monoclinic Cu2SSe3SiZn [#8] / DFT-r2SCAN / mass per unit volume 5.02 g/cm³ / E_hull (compound itself excluded from the hull) 10 meV atom⁻¹ / cohesive energy of the solid 3.59 eV per atom
tetragonal Al2S2Se [#109] / r²SCAN+rVV10 / mass per unit volume 2.73 g/cm³ / E_hull (compound itself excluded from the hull) 18 meV atom⁻¹ / cohesive energy of the solid 4.42 eV per atom
VF3 [R-3c] / r²SCAN+U / mass per unit volume 3.56 g/cm³ / E_hull (compound itself excluded from the hull) -127 meV atom⁻¹; vs experiment: density 3.363 g/cm³ (hexagonal)
tetragonal MoN2Zr [#123], spin-unpolarized / DFT-r2SCAN / mass per unit volume 8.07 g/cm³ / cohesive energy of the solid 6.26 eV per atom / N(E_F) 0.647 per eV per atom
Rb2Th(AsO4)2 [P21/c] / r²SCAN+rVV10 / mass per unit volume 5.55 g/cm³ / E_hull (compound itself excluded from the hull) -33 meV atom⁻¹ / cohesive energy of the solid 5.20 eV per atom
FeVO4 [Cmcm] / DFT-r2SCAN / mass per unit volume 3.99 g/cm³ / E_hull (compound itself excluded from the hull) 12 meV atom⁻¹ / cohesive energy of the solid 5.60 eV per atom; vs experiment: FeVO4 (P-1): density 3.68 g/cm³
tetragonal CsCuO [#139] / DFT-r2SCAN / mass per unit volume 4.80 g/cm³ / E_hull (compound itself excluded from the hull) -52 meV atom⁻¹ / cohesive energy of the solid 3.54 eV per atom
hexagonal B4NbV [#191] / DFT-r2SCAN / mass per unit volume 6.09 g/cm³ / E_hull (compound itself excluded from the hull) 15 meV atom⁻¹ / cohesive energy of the solid 6.73 eV per atom / N(E_F) 0.37 per eV per atom
Co3Si [P63/mmc] / revTPSS / mass per unit volume 8.46 g/cm³ / N(E_F) 1.02 per eV per atom
monoclinic HfS3Tl2 [#11] / DFT-r2SCAN / mass per unit volume 7.29 g/cm³ / E_hull (compound itself excluded from the hull) -12 meV atom⁻¹ / cohesive energy of the solid 4.41 eV per atom
rhombohedral O6PbRb2Se2 [#166] / r²SCAN+rVV10 / mass per unit volume 5.15 g/cm³ / E_hull (compound itself excluded from the hull) -2 meV atom⁻¹ / cohesive energy of the solid 3.89 eV per atom
CuFeO3 [R-3] / DFT-r2SCAN / mass per unit volume 5.76 g/cm³ / E_hull (compound itself excluded from the hull) 27 meV atom⁻¹ / cohesive energy of the solid 4.55 eV per atom
monoclinic BrCu6I5 [#8] / r²SCAN+rVV10 / mass per unit volume 5.84 g/cm³ / E_hull (compound itself excluded from the hull) 34 meV atom⁻¹ / cohesive energy of the solid 2.98 eV per atom
rhombohedral MnSe2Zn [#160] / DFT-r2SCAN / mass per unit volume 4.84 g/cm³ / E_hull (compound itself excluded from the hull) 14 meV atom⁻¹ / cohesive energy of the solid 3.32 eV per atom; vs experiment: Zn0.5Mn0.5Se (alloy, wurtzite, P63mc): density 4.7869 g/cm³ (X-ray density, X-ray diffraction)
spinel MgRh2O4 [Fd-3m] / DFT-r2SCAN / mass per unit volume 6.26 g/cm³ / E_hull (compound itself excluded from the hull) -8 meV atom⁻¹ / cohesive energy of the solid 4.92 eV per atom
Cu2MoSe4 [I-42m] / DFT-r2SCAN / mass per unit volume 5.23 g/cm³ / E_hull (compound itself excluded from the hull) 10 meV atom⁻¹ / cohesive energy of the solid 3.79 eV per atom
monoclinic Se3Sn [#11] / r²SCAN+rVV10 / mass per unit volume 5.37 g/cm³ / E_hull (compound itself excluded from the hull) 148 meV atom⁻¹ / cohesive energy of the solid 3.05 eV per atom / N(E_F) 0.11 per eV per atom
SbTeBr [Pnma] / r²SCAN+rVV10 / mass per unit volume 5.54 g/cm³ / E_hull (compound itself excluded from the hull) 9 meV atom⁻¹ / cohesive energy of the solid 2.62 eV per atom
hexagonal MgMn6P4 [#187] / DFT-r2SCAN / mass per unit volume 5.62 g/cm³ / E_hull (compound itself excluded from the hull) 25 meV atom⁻¹ / cohesive energy of the solid 3.72 eV per atom / N(E_F) 0.41 per eV per atom
orthorhombic CGeV3 [#63] / DFT-r2SCAN / mass per unit volume 6.63 g/cm³ / E_hull (compound itself excluded from the hull) -3 meV atom⁻¹ / cohesive energy of the solid 5.64 eV per atom / N(E_F) 0.55 per eV per atom
La3SbN2 [Pmmn] / r²SCAN+rVV10 / mass per unit volume 6.47 g/cm³ / E_hull (compound itself excluded from the hull) 18 meV atom⁻¹ / cohesive energy of the solid 5.76 eV per atom
tetragonal Cd2MnTe3 [#119] / DFT-r2SCAN / mass per unit volume 5.41 g/cm³ / E_hull (compound itself excluded from the hull) 8 meV atom⁻¹ / cohesive energy of the solid 2.60 eV per atom
monoclinic BaCu2O10PtSr2Y2 [#8] / r²SCAN+U+rVV10 / mass per unit volume 6.60 g/cm³ / E_hull (compound itself excluded from the hull) 13 meV atom⁻¹
monoclinic AgF4Li [#15] / DFT-r2SCAN / mass per unit volume 4.41 g/cm³ / E_hull (compound itself excluded from the hull) -47 meV atom⁻¹ / cohesive energy of the solid 3.22 eV per atom